First-principles data

MgZr2Au3 (P4/mmm), (101) surface, 11.9 Å film | LDA | work function Φ 3.90 eV